Computed values

AM05 gives In2SnSiO6 [P31m] (remark: doubtful: it includes the strain energy of another functional's geometry) an energy of mixing from InSiO3 and InSnO3 in the P-31m structure of -18.02 meV/atom.